First-principles data

When K3CdH5 (I4/mcm) is calculated with r²SCAN, the mean Bader atomic volume of potassium is 22.6 Å³, the mean Bader atomic volume of cadmium is 25.0 Å³ and the mean Bader atomic volume of hydrogen is 15.1 Å³.